DFT results

r2SCAN+D3(BJ)-ATM predicts that C4H3N3 [Pc] (remark: doubtful) has a conduction-band effective mass of 3.59 m_0.
r2SCAN+SOC predicts that zirconium platinum nickel germanide (Zr3Pt2NiGe3) [P3m1] (+1% biaxial strain in the (11-20) plane, other dimensions held) (remark: doubtful) has a conduction-band effective mass of 1.19 m_0.
WC gives silver zinc gallium sulfide (Ag2ZnGa2S5) [Cm] (-1.5% biaxial strain in the (001) plane, other dimensions held) a conduction-band effective mass of 0.16 m_0.
PBEsol+SOC gives CdO6SrTaY [F-43m] a conduction-band effective mass of 0.80 m_0.
PBEsol gives CdCu4S7Si2 [C2] a conduction-band effective mass of 0.18 m_0.
r2SCAN+rVV10 predicts that monoclinic benzene (C6H6) [P21/c] (at 1 GPa) has a conduction-band effective mass of 1.28 m_0.
PBEsol predicts that ordered ZnSe0.2Te0.8 [Cm] (+1% uniaxial strain along [001]) has a conduction-band effective mass of 0.08 m_0.
LDA gives C18H10Cl2O2S2 [P-1] (at 4 GPa) (remark: doubtful) a conduction-band effective mass of 4.26 m_0.